Simulation summary

r2SCAN+rVV10 gives Cs5Re2N6 in No. 15 a formation energy of -0.46 eV per atom.